First-principles data

- (001) orthorhombic platinum silicide surface (Pnma), film 11.9 angstroms in thickness: GGA-PBE work function 4.64 eV [observed: PtSi (Pnma): work function 4.97 eV]
- (10-10) Mo3CrN4 surface (P-3m1), film 7.3 angstroms in thickness: r²SCAN (remark: doubtful) work function 4.72 eV
- MoSiC2 (P63mc), (10-10) surface, 13.4 Å film: GGA-PBEsol work function 4.60 eV
- HfSTe, two-dimensional (2D) nanosheet: GGA-PBE (remark: doubtful) work function 4.68 eV
- (110) B2 ScRh surface (Pm-3m), film 6.8 angstroms in thickness: rVV10 (remark: doubtful) work function 4.27 eV
- (11-20) layered lithium cobalt oxide surface, film 4.3 angstroms in thickness: GGA-PBEsol work function 4.45 eV [observed: LiCoO2 (R-3m): work function 4.36 eV (p-type)]
- WTe2, Ta substituting for W in a sheet, 25% Ta: GGA-PBEsol work function 4.73 eV
- (100) Ca2MgPdZn surface (Imm2), film 4.4 angstroms in thickness: GGA-PBEsol work function 2.91 eV
- (11-20) ordered Ta0.5Nb0.5C surface (R-3m), film 9.5 angstroms in thickness: GGA-PBE work function 3.90 eV
- NiIn2 (I4/mcm), (101) surface, 4.2 Å film: GGA-PBEsol work function 3.98 eV
- Si2CGe (P3m1), (11-20) surface, 8.5 Å film: WC work function 4.31 eV
- (10-10) ordered Hf0.5Ti0.5N surface (P-3m1), film 10.7 angstroms in thickness: WC work function 4.14 eV
- Ti3SnSe8 (P-3m1), two-dimensional (2D) nanosheet, 1-layer: PBE+D3(BJ) work function 5.32 eV
- (100) PtNiSi2 surface (Pmn21), film 5.3 angstroms in thickness: DFT-LDA work function 4.81 eV
- vanadium dioxide(R), (001) slab, film 4.2 angstroms in thickness: GGA-PBE work function 4.88 eV [observed: VO2 (P21/c): work function 4.81 eV]
- (010) ordered Cd0.5Zn0.5O surface (Pmn21), film 6.1 angstroms in thickness: DFT-LDA work function 6.00 eV